{"compound": "magnesium oxide (MgO)", "system": "-3% uniaxial strain along [111]", "observed": "unstrained MgO (magnesia, Fm-3m): band gap 7.8 eV", "method": "B3LYP", "theoretical band gap [eV]": 6.69}